formula, system, functional, remark, activation energy for molecular desorption from the Arrhenius equation at 250 °C [eV], "log10[k_des,mol (s⁻¹)] at 150 °C", "log10[k_des,mol (s⁻¹)] at 250 °C", "log10[k_des,mol (s⁻¹)] at 350 °C"
amorphous Al2O3 surface with an OH density of 7.2 nm⁻², "HfCl4 adsorbed on a full inhibitor layer of bis(dimethylamino)dimethylsilane (bound by SiMe2(NMe2)2 + H* → SiC4H12N* + C2H7N; 1.8 per nm²), 1.11 nm² surface unit cell", transition-state theory on optB88-vdW//r2SCAN+rVV10, not checked against measurements; one patch of a glass that a learned potential made; the slab has a lower form; with estimated vibrations, 1.18, 4.6, 7.3, 9.2
bare W(110), "HfCl4 adsorbed on a full inhibitor layer of HCOOH (bound by HCOOH → CHO2* + ½ H2; 7.4 per nm²), 1.48 nm² cell", transition-state theory on optB88-vdW//r2SCAN+rVV10, not checked against measurements; with estimated vibrations, 1.52, 0.2, 3.7, 6.0